1. rutile TiO2 with 4 P for Ti and 1 Ti vacancy in 12 formula units, lowest arrangement found, stress-free, space group C2: r2SCAN+rVV10 (remark: not checked against measurements; the rutile cell is partly reconstructed) mean phosphorus–ligand distance 1.534 Å, smallest nearest-neighbor distance around P 1.515 Å, CN_eff(P) 4, largest phosphorus shift from the ideal position 0.93 Å, mean titanium–ligand distance 1.895 Å, smallest nearest-neighbor distance around Ti 1.743 Å